Relaxed structures from a DFT study of interstitial F at the In core of the 90° Shockley partial in InP (F-43m)

They can include metastable forms and reference structures, such as a clean host or a free molecule. Learned potentials proposed many of the starting structures, and made any amorphous part.

The defect in the dipole's cell (FIn288P288, charge +2, net moment 1 μB), relaxed in r2SCAN:
577
Lattice="20.4103 -20.5032 0.021 22.9027 20.5032 -0.0398 0 0 16.707" pbc="T T T"
In 23.602 -16.659 0.013
P 11.416 -10.675 0.022
In 8.945 -6.381 0.017
In 30.702 -6.43 0.018
P 30.783 -3.866 0.004
P 37.694 -3.934 -0.003
P 8.85 -3.823 0.018
In 3.956 -2.986 0.009
In 1.103 0.422 0.007
In 8.085 0.407 0.031
P 36.878 2.931 -0.008
P 17.442 6.448 -0.004
P 24.602 6.42 -0.011
P 31.883 6.356 0.037
In 34.307 7.243 -0.007
In 19.841 7.285 -0.011
In 27.024 7.264 -0.003
P 12.646 9.788 -0.016
P 19.84 9.831 -0.001
P 27.053 9.824 -0.008
In 15.04 10.627 0.028
In 22.238 10.692 -0.013
In 29.472 10.676 0.007
P 22.181 13.247 -0.018
P 29.437 13.24 -0.014
In 17.392 14.023 -0.007
In 24.585 14.1 -0.022
In 19.639 17.489 -0.032
P 3.532 -0.446 0.076
In 15.186 0.661 0.067
In 31.869 3.777 0.11
P 15.006 13.172 0.084
In 33.186 -3.09 0.285
F 13.256 0.038 0.528
P 33.936 -0.62 0.9
P 36.008 -0.633 1.741
In 11.559 0.576 1.743
P 12.74 -3.728 1.938
In 12.665 -6.319 2.033
In 15.261 -2.96 2.039
P 30.054 -0.5 2
In 25.407 0.446 1.983
In 40.851 0.443 2.043
P 11.403 3.087 2.022
In 6.732 3.901 2.04
In 9.047 7.294 2.029
P 17.623 -17.512 2.091
In 20.031 -16.652 2.098
P 19.91 -14.099 2.094
P 27.073 -14.06 2.07
In 15.028 -13.275 2.098
In 22.313 -13.244 2.093
P 15.035 -10.693 2.093
P 22.284 -10.687 2.086
P 29.444 -10.673 2.074
In 31.854 -9.895 2.083
In 10.213 -9.777 2.116
In 17.463 -9.836 2.093
In 24.681 -9.822 2.086
P 31.844 -7.361 2.088
P 17.519 -7.266 2.095
P 24.72 -7.268 2.08
P 10.226 -7.187 2.102
In 19.947 -6.416 2.086
In 27.119 -6.421 2.08
P 20.105 -3.852 2.086
P 27.227 -3.864 2.069
P 5.217 -3.823 2.108
In 36.516 -3.146 2.1
In 22.533 -2.974 2.072
In 29.624 -3.04 2.089
In 7.634 -2.927 2.138
P 22.966 -0.434 2.05
In 18.363 0.428 2.122
P 4.379 2.972 2.076
P 18.516 2.984 2.074
P 25.713 2.992 2.057
In 35.545 3.714 2.078
In 28.169 3.824 2.069
In 13.792 3.922 2.078
In 20.917 3.861 2.073
P 35.507 6.312 2.068
P 21.008 6.413 2.08
P 28.244 6.39 2.079
P 13.833 6.453 2.072
In 30.678 7.233 2.131
In 16.239 7.261 2.087
In 23.412 7.282 2.079
P 16.241 9.801 2.11
P 23.436 9.839 2.078
P 30.704 9.815 2.096
In 18.634 10.659 2.089
In 25.848 10.695 2.079
P 18.584 13.209 2.091
P 25.809 13.255 2.071
In 20.97 14.082 2.074
In 28.224 14.118 2.076
P 20.837 16.637 2.057
In 23.223 17.506 2.051
P 22.848 20.053 2.056
In 34.225 -6.541 2.218
P 15.978 -0.473 2.153
In 4.763 0.428 2.15
P 33.034 2.881 2.248
P 7.223 -0.386 2.277
P 34.167 -4.005 2.406
In 32.356 0.413 2.647
P 12.33 -0.462 3.935
In 28.837 0.427 4.034
In 37.086 0.423 3.99
In 11.614 -2.946 4.104
P 26.452 -0.442 4.125
P 39.566 -0.442 4.058
P 14.939 2.988 4.135
P 36.849 2.966 4.148
P 7.864 3.101 4.149
In 39.288 3.833 4.131
In 24.512 3.858 4.149
In 10.23 3.977 4.134
P 10.248 6.503 4.12
P 24.438 16.645 4.143
In 19.639 17.522 4.133
P 21.226 -17.524 4.185
In 23.62 -16.661 4.191
P 16.274 -14.11 4.18
P 23.502 -14.11 4.182
In 18.694 -13.254 4.18
In 25.891 -13.248 4.176
P 11.419 -10.687 4.195
P 18.676 -10.693 4.176
P 25.851 -10.699 4.172
In 28.245 -9.867 4.167
In 13.833 -9.782 4.172
In 21.089 -9.838 4.174
P 21.141 -7.278 4.169
P 28.248 -7.329 4.169
P 13.86 -7.192 4.151
In 30.66 -6.593 4.182
In 16.31 -6.379 4.175
In 23.546 -6.409 4.167
In 9.022 -6.262 4.194
P 30.642 -4.071 4.16
P 23.69 -3.852 4.159
P 37.705 -3.908 4.202
P 16.43 -3.807 4.172
P 9.05 -3.649 4.199
In 3.937 -2.996 4.188
In 18.907 -2.988 4.168
In 26.096 -2.987 4.155
P 3.55 -0.451 4.204
P 19.403 -0.457 4.238
In 1.138 0.43 4.164
In 14.716 0.443 4.155
In 21.832 0.437 4.172
P 29.359 2.945 4.18
P 22.089 2.988 4.159
In 17.338 3.849 4.155
P 31.879 6.347 4.242
P 17.41 6.397 4.173
P 24.616 6.419 4.161
In 34.31 7.228 4.163
In 12.649 7.297 4.157
In 19.81 7.256 4.166
In 27.037 7.278 4.163
P 12.641 9.829 4.166
P 19.828 9.807 4.172
P 27.078 9.846 4.163
In 15.051 10.616 4.206
In 22.225 10.678 4.167
In 29.5 10.723 4.174
P 22.175 13.233 4.162
P 29.503 13.306 4.159
In 17.395 14.042 4.185
In 24.576 14.09 4.157
In 31.853 3.768 4.331
P 15.027 13.152 4.26
In 8.34 0.589 4.407
In 32.929 -3.128 4.485
P 32.258 -0.639 5.123
In 10.839 0.616 5.68
P 30.18 -0.636 5.943
P 36.124 -0.506 6.135
In 40.818 0.429 6.149
P 17.528 -7.26 6.249
P 20.108 -3.86 6.247
In 29.586 -3.129 6.234
In 22.535 -2.984 6.249
In 25.373 0.459 6.243
P 18.481 2.972 6.249
P 25.692 3.002 6.248
P 11.419 3.059 6.176
In 20.897 3.843 6.244
In 13.794 3.897 6.205
In 28.134 3.854 6.241
P 13.833 6.435 6.233
In 9.055 7.293 6.226
In 23.405 7.267 6.247
P 25.803 13.239 6.243
In 20.973 14.092 6.247
In 28.216 14.097 6.242
P 20.835 16.649 6.225
In 23.222 17.518 6.229
P 22.85 20.068 6.201
P 17.599 -17.522 6.263
In 20.015 -16.666 6.27
P 19.899 -14.109 6.271
P 27.079 -14.063 6.278
In 22.305 -13.255 6.27
In 15.07 -13.23 6.269
P 15.051 -10.662 6.257
P 22.276 -10.697 6.265
P 29.447 -10.671 6.259
In 31.852 -9.874 6.282
In 10.214 -9.781 6.282
In 17.477 -9.823 6.261
In 24.673 -9.833 6.258
P 24.708 -7.28 6.257
P 31.845 -7.338 6.293
P 10.228 -7.191 6.279
In 27.109 -6.452 6.26
In 19.955 -6.417 6.256
In 12.668 -6.33 6.266
P 27.193 -3.899 6.254
P 5.202 -3.85 6.267
P 12.739 -3.739 6.276
In 36.508 -3.053 6.273
In 15.242 -2.95 6.286
In 7.61 -2.941 6.271
P 22.965 -0.446 6.26
In 4.645 0.427 6.321
In 18.143 0.43 6.282
P 4.382 2.98 6.265
In 35.638 3.838 6.277
In 6.745 3.895 6.266
P 20.997 6.4 6.252
P 28.232 6.412 6.26
P 35.556 6.399 6.254
In 16.234 7.256 6.262
In 30.664 7.26 6.306
P 16.242 9.798 6.293
P 23.433 9.825 6.252
P 30.699 9.834 6.27
In 18.637 10.65 6.261
In 25.845 10.679 6.251
P 18.594 13.198 6.263
In 34.237 -6.53 6.363
P 7.032 -0.441 6.36
P 15.661 -0.401 6.358
P 33.219 2.935 6.429
P 34.191 -3.989 6.482
In 33.846 0.46 6.82
P 10.691 -0.422 8.082
P 26.659 -0.439 8.249
In 29.145 0.433 8.184
In 37.361 0.399 8.168
In 25.886 -13.2 8.35
P 25.871 -10.654 8.348
In 28.272 -9.814 8.345
P 21.14 -7.273 8.347
P 13.893 -7.241 8.333
In 16.334 -6.414 8.344
In 23.549 -6.407 8.347
P 16.482 -3.852 8.335
P 23.7 -3.846 8.338
In 18.933 -3.003 8.339
In 26.107 -2.964 8.335
In 11.286 -2.937 8.276
P 19.356 -0.463 8.325
P 39.746 -0.459 8.28
In 21.771 0.439 8.319
P 36.877 2.931 8.345
P 7.934 2.99 8.334
P 22.072 2.985 8.334
P 29.395 2.974 8.306
P 14.95 3.128 8.332
In 39.289 3.848 8.325
In 10.277 3.922 8.272
In 17.369 3.892 8.337
In 24.495 3.866 8.334
P 24.599 6.419 8.342
P 10.252 6.457 8.305
In 34.307 7.243 8.346
In 12.651 7.266 8.323
In 19.828 7.276 8.342
In 27.022 7.265 8.35
P 12.648 9.8 8.336
P 27.054 9.826 8.346
In 22.235 10.689 8.341
P 22.182 13.246 8.336
P 29.444 13.248 8.34
In 17.393 14.025 8.346
In 24.587 14.1 8.332
P 24.456 16.656 8.316
In 19.639 17.49 8.321
P 21.218 -17.525 8.36
In 23.61 -16.658 8.368
P 16.277 -14.096 8.362
P 23.507 -14.101 8.359
In 18.697 -13.245 8.36
P 11.415 -10.675 8.376
P 18.673 -10.683 8.353
In 13.841 -9.815 8.354
In 21.088 -9.833 8.352
P 28.302 -7.263 8.35
In 8.954 -6.374 8.37
In 30.703 -6.432 8.371
P 30.784 -3.868 8.357
P 37.693 -3.932 8.35
P 8.862 -3.808 8.373
In 3.963 -2.984 8.364
P 3.542 -0.445 8.429
In 1.111 0.425 8.359
In 8.235 0.429 8.42
P 17.428 6.432 8.35
P 31.883 6.356 8.391
P 19.838 9.825 8.352
In 15.043 10.632 8.381
In 29.474 10.681 8.361
P 15.006 13.176 8.438
In 14.637 0.621 8.476
In 31.87 3.777 8.464
In 33.187 -3.09 8.638
P 33.935 -0.62 9.253
In 11.93 0.628 10.018
P 36.007 -0.633 10.094
P 12.743 -3.741 10.3
In 25.411 0.445 10.327
P 17.622 -17.511 10.442
In 20.03 -16.651 10.448
P 19.909 -14.098 10.446
P 27.078 -14.058 10.423
In 22.313 -13.244 10.445
P 15.034 -10.694 10.449
P 22.284 -10.688 10.439
P 29.446 -10.673 10.429
In 31.855 -9.893 10.439
In 17.462 -9.84 10.444
In 24.681 -9.823 10.439
P 31.844 -7.359 10.443
P 17.52 -7.27 10.442
P 24.721 -7.269 10.434
In 19.948 -6.422 10.436
In 27.12 -6.423 10.434
In 12.666 -6.33 10.391
P 20.106 -3.86 10.432
P 27.229 -3.865 10.423
In 15.259 -2.975 10.399
In 22.533 -2.979 10.421
In 29.626 -3.042 10.442
P 15.842 -0.459 10.441
P 30.057 -0.502 10.355
P 22.972 -0.439 10.381
In 18.254 0.434 10.416
In 40.846 0.445 10.392
P 4.391 2.974 10.429
P 18.496 2.981 10.424
P 25.713 2.991 10.407
P 11.415 3.087 10.384
In 35.545 3.714 10.432
In 28.169 3.823 10.42
In 6.745 3.903 10.396
In 20.904 3.855 10.422
In 13.785 3.972 10.425
P 35.506 6.312 10.422
P 21.002 6.408 10.431
P 28.243 6.39 10.431
P 13.838 6.491 10.434
In 9.053 7.294 10.385
In 16.249 7.271 10.442
In 23.407 7.28 10.431
P 23.436 9.837 10.432
P 30.703 9.816 10.449
In 18.638 10.664 10.442
In 25.848 10.695 10.432
P 18.586 13.213 10.444
P 25.813 13.257 10.424
In 20.972 14.083 10.427
In 28.228 14.122 10.431
P 20.838 16.638 10.41
In 23.224 17.506 10.403
P 22.841 20.052 10.398
In 15.028 -13.275 10.453
In 10.212 -9.777 10.469
P 10.226 -7.187 10.459
P 5.226 -3.819 10.463
In 36.515 -3.145 10.453
In 7.645 -2.922 10.498
In 4.791 0.431 10.489
In 30.677 7.234 10.483
P 16.246 9.81 10.464
In 34.226 -6.539 10.572
P 7.26 -0.378 10.614
P 33.035 2.88 10.602
P 34.167 -4.003 10.76
In 32.358 0.412 11.003
P 12.356 -0.444 12.315
In 37.086 0.423 12.344
P 39.566 -0.442 12.41
In 28.837 0.427 12.385
P 21.223 -17.523 12.535
In 23.617 -16.66 12.537
P 16.274 -14.11 12.534
P 23.501 -14.108 12.533
In 18.694 -13.253 12.533
In 25.89 -13.247 12.527
P 11.419 -10.686 12.549
P 18.675 -10.692 12.529
P 25.851 -10.698 12.526
In 28.245 -9.867 12.521
In 13.832 -9.781 12.529
In 21.089 -9.838 12.528
P 21.14 -7.278 12.523
P 28.248 -7.329 12.524
P 13.859 -7.191 12.513
In 30.66 -6.593 12.537
In 16.313 -6.391 12.523
In 23.545 -6.408 12.52
P 30.642 -4.071 12.516
P 23.689 -3.851 12.511
P 16.437 -3.821 12.519
In 3.935 -2.996 12.539
In 18.911 -2.994 12.513
In 26.095 -2.987 12.508
In 11.623 -2.926 12.457
P 3.535 -0.453 12.522
P 19.403 -0.461 12.498
P 26.451 -0.441 12.473
In 1.128 0.43 12.502
In 14.74 0.442 12.542
In 21.832 0.437 12.486
P 29.359 2.945 12.532
P 14.939 2.991 12.475
P 22.089 2.988 12.504
P 36.849 2.965 12.502
P 7.865 3.101 12.506
In 17.336 3.85 12.512
In 39.287 3.833 12.484
In 24.512 3.859 12.498
In 10.236 3.968 12.496
P 17.412 6.398 12.528
P 24.616 6.419 12.511
P 10.25 6.497 12.476
In 34.309 7.228 12.517
In 12.647 7.303 12.523
In 19.812 7.257 12.52
In 27.037 7.279 12.515
P 12.64 9.834 12.526
P 19.829 9.807 12.526
P 27.078 9.847 12.516
In 22.226 10.678 12.52
In 29.501 10.724 12.528
P 22.175 13.233 12.514
P 29.505 13.308 12.514
In 17.395 14.043 12.538
In 24.576 14.089 12.509
P 24.437 16.644 12.495
In 19.639 17.523 12.485
In 9.024 -6.256 12.551
P 37.704 -3.907 12.555
P 9.057 -3.642 12.56
P 31.879 6.347 12.595
In 15.051 10.618 12.56
P 15.027 13.153 12.614
In 31.853 3.768 12.684
In 32.928 -3.128 12.84
In 8.344 0.587 12.758
P 32.257 -0.639 13.479
In 10.823 0.613 14.058
P 30.177 -0.634 14.298
P 36.126 -0.506 14.49
In 40.819 0.428 14.501
P 11.42 3.052 14.542
In 13.797 3.88 14.547
P 22.853 20.069 14.549
P 17.598 -17.523 14.616
In 20.014 -16.666 14.622
P 19.899 -14.109 14.624
P 27.073 -14.063 14.629
In 22.305 -13.254 14.622
In 15.071 -13.23 14.623
P 15.052 -10.662 14.612
P 22.275 -10.696 14.619
P 29.445 -10.673 14.613
In 31.85 -9.874 14.641
In 10.216 -9.779 14.636
In 17.478 -9.823 14.615
In 24.672 -9.831 14.612
P 17.529 -7.259 14.604
P 24.706 -7.278 14.612
P 31.844 -7.338 14.65
P 10.229 -7.188 14.635
In 19.955 -6.413 14.608
In 27.107 -6.45 14.614
In 12.665 -6.314 14.624
P 5.194 -3.856 14.62
P 20.109 -3.853 14.598
P 27.191 -3.897 14.608
P 12.737 -3.716 14.639
In 29.585 -3.128 14.588
In 36.508 -3.053 14.627
In 15.256 -2.979 14.64
In 22.536 -2.979 14.6
In 7.601 -2.942 14.627
P 15.84 -0.456 14.629
P 22.955 -0.439 14.593
In 4.593 0.425 14.65
In 18.276 0.424 14.585
In 25.367 0.46 14.587
P 4.368 2.981 14.614
P 18.502 2.978 14.599
P 25.691 3.003 14.598
In 20.913 3.85 14.594
In 35.639 3.838 14.631
In 6.731 3.896 14.615
In 28.133 3.854 14.592
P 13.835 6.422 14.592
P 21.005 6.404 14.605
P 28.233 6.413 14.612
P 35.556 6.399 14.607
In 9.05 7.29 14.577
In 16.233 7.255 14.615
In 23.412 7.27 14.6
P 16.241 9.797 14.646
P 23.434 9.826 14.606
P 30.7 9.835 14.623
In 18.637 10.65 14.614
In 25.845 10.678 14.604
P 18.593 13.198 14.616
P 25.799 13.237 14.596
In 20.972 14.092 14.599
In 28.212 14.093 14.596
P 20.834 16.65 14.577
In 23.221 17.519 14.58
In 34.236 -6.531 14.718
P 6.958 -0.453 14.656
In 30.665 7.261 14.659
P 34.191 -3.989 14.836
P 33.219 2.935 14.783
In 33.847 0.46 15.175
P 10.475 -0.446 16.424
In 29.136 0.434 16.538
In 37.364 0.399 16.523
In 11.265 -2.905 16.634
P 39.751 -0.458 16.636
P 26.647 -0.434 16.603
In 10.251 3.913 16.62
P 21.211 -17.527 16.713
P 16.279 -14.097 16.716
P 23.504 -14.101 16.712
In 18.698 -13.244 16.715
In 25.883 -13.2 16.703
P 18.674 -10.681 16.709
P 25.869 -10.653 16.702
In 13.841 -9.811 16.707
In 21.088 -9.829 16.707
In 28.269 -9.814 16.698
P 21.138 -7.267 16.702
P 28.301 -7.263 16.703
P 13.893 -7.236 16.685
In 16.335 -6.415 16.701
In 23.547 -6.402 16.701
P 16.493 -3.853 16.695
P 23.696 -3.839 16.693
In 18.943 -2.993 16.695
In 26.105 -2.961 16.689
P 19.396 -0.457 16.688
In 21.802 0.442 16.676
P 7.906 2.982 16.682
P 22.082 2.99 16.688
P 29.392 2.975 16.66
P 14.987 3.146 16.678
In 39.291 3.847 16.679
In 17.403 3.917 16.691
In 24.502 3.868 16.687
P 10.242 6.45 16.657
In 12.645 7.252 16.677
P 24.451 16.656 16.669
